According to HSE06-D3(BJ)//r2SCAN+rVV10, the etch step *OH + *OH → *O + H2O(g) (H2O forming from OH and a neighbouring OH; once the site has reacted with 2 HCl) on pristine β-Ga2O3(010) (A_cell = 1.37 nm²) (remark: not checked against measurements; a higher saddle may lie on the way; includes a rearrangement after desorption; the initial surface may have a lower form; the saddle covers only a later part of the step; the surface is metastable, as it has a lower form) has a max(E_later − E_earlier) over all pairs of states on the reaction pathway, desorption included of 2.44 eV. According to r²SCAN, an O atom (bonded to 2 In and 1 Zn; 2.88 Å from the defect) at an O vacancy holding one H (charge +1; as H on metal; the missing O was bonded to 3 In and 1 Zn; nearest metals In at 2.2 Å, In at 2.3 Å, Zn at 2.7 Å, In at 2.7 Å and Zn at 3.6 Å) in In-Ga-Zn oxide (amorphous, 10:1:1 metal atomic ratio) (remark: not checked against measurements; a learned potential made the glass; without the cell's charged background, about 0.2 eV higher per unit of positive charge; with the core hole its sign may differ) has an initial-state ΔBE(O 1s) vs. the O mean in the defect-free film of -0.43 eV and an O 1s binding energy shift in the initial-state approximation, relative to the same atom without the defect of 0.06 eV. According to DD-PBE0 on HSE06 geometries, the scandium–aluminum complex (Sc_Hf–Al_Hf) in monoclinic HfO2 (charge -1, spin 1/2, about C1 symmetry, nucleus: Sc with 7 O at 2.04 to 2.76 Å, part of the defect, 2.76 Å from the atom with the most spin) (remark: not checked against measurements; this charge is never the stable one) has a CQ(⁴⁵Sc) of -33.3 MHz. According to HSE, V_O in a-In-Sc-O (In:Sc = 5:1) (averaged over 3 sites with 4 In neighbours around the O site, EF at the CBM, relative to ½O2) (remark: a learned potential made the glass; not checked against measurements; at some sites another trap is over 1 eV lower) has a charged-state formation energy (q = 0) of 3.31 eV. At the r²SCAN level, tetragonal (P42/nmc) Hf0.5Zr0.5O2 with Gd on 12.5% of the cation sites, Si on 6.25% of the cation sites and compensating vacancies on 3.12% of the O sites (stress-free, one quasi-random Hf13Zr13Gd4Si2O62 cell) (remark: the same calculation in r2SCAN+rVV10 missed its lab check; the tetragonal cell is distorted, and is tetragonal only on average) shows a mean static dielectric constant at fixed strain of 31.6, a lowest principal low-frequency permittivity at constant strain, electronic plus ionic of 26.8, an intermediate principal static dielectric constant (strain-clamped) of 33.3 and a largest principal static dielectric constant at fixed strain of 34.6. At the r²SCAN level, anatase TiO2 (I41/amd) with Ce on 6.25% of the Ti sites (1.8×10²¹ cm⁻³) (periodic array of neutral dopants, at the undoped r2SCAN lattice, no spin-orbit coupling) (remark: not checked against measurements) shows an electron–dopant coupling strength (RMS matrix element × cell volume, Δk = 0.66 Å⁻¹, 0.12 eV from the CB edge) of 61 eV Å³. At the HSE level, the nitrogen–fluorine complex (N_S–F_S) in 2H-MoS2 (2H polytype, at the measured lattice, charge -1, Cs symmetry, local vibrational mode: the 3rd highest of 5) shows a harmonic wavenumber of 572 cm⁻¹. At the HSE06-D3(BJ)//r2SCAN+rVV10 level, the etch step (*Ge)(*GeH)2Ge• + CH3Cl(g) → (*Ge)(*GeH)2GeCl + CH3(g) (the dangling bond taking Cl from CH3Cl) on Ge(110), with one H on each top Ge atom (1.36 nm² cell) (remark: its k-points omit Γ, so the gap may be too wide) shows a calculated Eg of the thin slab before reaction, surface states included of 1.14 eV, a HOMO level of the slab before the etch step (E_vac = 0) of -5.04 eV, a lowest unoccupied level of the slab relative to the vacuum level before reaction of -3.90 eV, a calculated band gap of the thin slab at the transition state, including surface states of 1.38 eV, a calculated Eg (thin slab with surface states, after the step, any gaseous product desorbed) of 2.47 eV and a highest occupied energy level of the slab relative to vacuum after the reaction step and removal of any gaseous product of -5.38 eV. At the r²SCAN level, an O atom (bonded to 2 In and 2 Ga at 1.85 to 2.28 Å) in In-Ga-Zn oxide (amorphous, 3:1:1 metal atomic ratio) (non-defective cell, melt-quench realization 5) (remark: such values missed their lab check; a learned potential made the glass) shows a ¹⁷O QCC (C_Q) of 2.31 MHz and an EFG asymmetry parameter η of 0.67. According to transition-state theory on r2SCAN+rVV10, the reaction Nb-O + NH3 → Nb-NH2 + H-O of one molecule with one Nb-O bond in a-Nb2O5 (attack at the Nb of one NbO6 unit, 2 Å bond taken as typical, leaving O shared by 2 Nb with a bridging angle of 148°) (remark: not checked against measurements; a learned potential made the glass; other bonds change too; includes the molecule's move from another atom, where it may react more easily; the attacked bond doesn't fully break; no tunnelling or back reaction) has a lg A at 25 °C (prefactor A in s⁻¹, incl. ZPVE contribution) of 14.7, a lg A at 400 °C (prefactor A in s⁻¹, incl. ZPVE contribution) of 13.4 and a lg A at 900 °C (prefactor A in s⁻¹, incl. ZPVE contribution) of 13.0. According to PBEsol on HSE06 geometries, the tungsten–strontium complex (W_Hf–Sr_Hf) in ordered Hf0.5Zr0.5O2 (space group Pc, #7) (polar orthorhombic phase, Hf and Zr in alternate (001) planes, charge -2, spin 1, about C1 symmetry, nucleus: O with 1 W at 2.07 Å, 1 Hf at 2.13 Å and 1 Zr at 2.15 Å, 2.07 Å from the atom with the most spin) (remark: the sign means little, as η is near 1) has a ¹⁷O quadrupolar coupling constant CQ of 2.41 MHz. At the rev-vdW-DF2 level, an ordered monolayer of the carboxylic acid C5H10O2 (R-COOH → RCOO* + ½ H2, R = butyl) on clean ruthenium (10-10) surface (remark: not checked against measurements; a small difference, which magnifies errors) shows a ΔE_rxn per additional molecule for a coverage change from 3.49 to 4.36 nm⁻² (exothermic if negative) of -2.2 eV. According to RPBE//r2SCAN+rVV10, the reaction Si4H10(g) → Si2H5* + Si2H5* (dissociative adsorption; Si2H5 goes to the Si rest atom and Si2H5 to the Si adatom) at an adatom and the nearest rest atom (bare Si and bare Si) on clean Si(111)-2×2 adatom surface (in-plane supercell area 1.54 nm²) (remark: r2SCAN+rVV10 missed its lab check on barriers) has an energy barrier measured from the adsorbed state of 0.44 eV, a ΔE‡ measured from the infinitely separated reactants of 0.77 eV, an Ea,rev of 2.14 eV and a max(Ej − Ei) over all states i and later states j of the reaction path of 0.77 eV. At the G0W0@ωB97X-D3(BJ)//ωB97X-D3(BJ) level, gaseous MnH (name: manganese monohydride) (remark: not checked against measurements; a ground state's spin is unsure) shows an ionisation energy of occupied level 1, counted from the highest, degenerate levels grouped of 7.1 eV, an ionisation energy of occupied level 2, counted from the highest, degenerate levels grouped of 10.0 eV, an ionisation energy of occupied level 3, counted from the highest, degenerate levels grouped of 10.7 eV, an ionisation energy of occupied level 4, counted from the highest, degenerate levels grouped of 13.6 eV, an ionisation energy of occupied level 5, counted from the highest, degenerate levels grouped of 13.8 eV and an ionisation energy of occupied level 6, counted from the highest, degenerate levels grouped of 14.0 eV. At the r2SCAN+rVV10 level, the etch step (*N)2(*NH)SiF + HF(g) → (*N)2SiF2···*NH2 (HF adding across the Si-N back bond (to *NH); biaxially strained by -2%) on β-Si3N4(0001) with a mixed termination of 6.0 NH2 nm⁻² and 6.0 NH nm⁻² (A_cell = 1.44 nm²) (remark: not checked against measurements) shows a pre-reaction adsorption energy (negative = favorable) of -0.83 eV. At the collision-limit rate theory on PW6B95-D3(BJ)//ωB97X-D3(BJ) level, the gas-phase protolysis Co(tmeda)Cl2 + (CH3)3CNH2 → Co((CH3)3CNH)(tmeda)Cl + HCl (tmeda: tetramethylethylenediamine) (remark: the same calculation in ωB97M-V missed its lab check on rates; no saddle was found, and the real rate may be far lower) shows a base-10 logarithm of an upper limit to the limiting high-pressure rate constant k∞ in cm³ molecule⁻¹ s⁻¹ at 100 °C of -29.1, a base-10 logarithm of an upper limit to the limiting high-pressure rate constant k∞ in cm³ molecule⁻¹ s⁻¹ at 200 °C of -25.3, a base-10 logarithm of an upper limit to the limiting high-pressure rate constant k∞ in cm³ molecule⁻¹ s⁻¹ at 300 °C of -22.8 and a base-10 logarithm of an upper limit to the limiting high-pressure rate constant k∞ in cm³ molecule⁻¹ s⁻¹ at 400 °C of -21.1. According to DD-RSH-CAM, a cobalt substitutional on zinc in ordered Mg0.25Zn0.75Se (space group P-43m, #215) (ordered alloy) has a Co–Se nearest-neighbour bond length for charge 0 of 2.50 Å and a cobalt displacement from the lattice site in the 0 charge state of 0.00 Å. At the rev-vdW-DF2//r2SCAN+rVV10 level, HNMe2 adsorbed on GaN(0001), with H on three in four of the top Ga atoms (molecular adsorbate, areal density 0.95 nm⁻²) (remark: not checked against measurements; the slab has an unscreened polarization field; a bond of the surface opens) shows a binding energy to the surface (negative if bound) of -1.60 eV. According to CCSD(T)//PBE0-D3(BJ), the gas-phase reaction Zn(C2H5)2 → Zn(CH3CH) + C2H6 (remark: not checked against measurements) has a ΔH_298K of reaction of 269.4 kJ/mol. At the PBE0-D3(BJ) on r2SCAN+rVV10 geometries level, the reaction Si-C + HBr → Si-Br + H-C of one molecule with one Si-C bond in a-SiC:H (42 at.% H, Si40C44H60) (reacting bond 1.88 Å long, chosen for a low transition-state energy, attacked atom Si bonded to 3 C and 1 Si, leaving atom C bonded to 2 H and 2 Si, angles 111°, 111° and 112° to the bond) (remark: barely checked against measurements; the glass is a bond-switching model; probably about 0.2 eV too low, to judge by coupled cluster on molecules) shows a TS energy (relative to the isolated molecule and bare glass) of 0.52 eV and an activation barrier ΔE‡ referenced to the molecule's most stable precursor state at the bond of 0.87 eV. According to rev-vdW-DF2 with HSE06 band edges, an interstitial gold atom in GaSb (Δμi = 0 for all elements, relative to the elemental phases) (remark: an unsure finite-size correction; a lower state may be missing; not checked against measurements) has a formation energy (EF = Eg/2) of 1.77 eV and a favored charge state for the Fermi level at the gap center of 1 e. At the harmonic transition-state theory on r2SCAN+rVV10//rev-vdW-DF2 level, the reaction Zr(CH3O)(MeCp)2(CH3)* → Zr(MeCp)2(CH3)* + CH3O* on Al-terminated D023-ZrAl3(110) (remark: the same calculation in rev-vdW-DF2 missed its lab check on barriers; the barrier may be too low, as DFT didn't follow the whole path) shows a 200 °C forward rate constant, log10(k/s⁻¹) of 4.1, a 300 °C forward rate constant, log10(k/s⁻¹) of 5.5, a 400 °C forward rate constant, log10(k/s⁻¹) of 6.6, a log10 of the reverse reaction rate per site in s⁻¹ at unit coverages and 300 °C of 0.1 and a log10 of the reactive sticking coefficient at 300 °C of -2.7. According to PBE0-D3(BJ)//ωB97X-D3(BJ), the gas-phase oxidative addition of SiHCl3 to Ru(CO)3 to form RuH(SiCl3)(CO)3 (remark: the same calculation in ωB97M-V missed its lab check on transition metals' reaction enthalpies) has a 298 K reaction enthalpy of -187.6 kJ/mol. According to RPBE on rescaled r2SCAN geometries, an isolated 1.77 nm thick (111) slab of CoSi (space group P213, #198) (asymmetric slab of 28 atomic layers, Co-terminated top surface cut 0.71 Å above the next Si layer) (remark: not checked against measurements) has an excess energy with respect to bulk at 0 K of 0.161 eV/atom and a (E − E_bulk)/A at 0 K (A the nominal surface area) of 2.10 J m-2.